First-principles data

When Ti2HfMoC4 (C2/m) is calculated with PBEsol, the min. optical phonon freq. at Γ (imag. as negative) is 161.0 cm-1.